DFT results

Calculations on ZnMgC (space group P4/mmm) ((4+4) SL) with HSE06 yield a calculated VBM–CBM gap of 0.65 eV.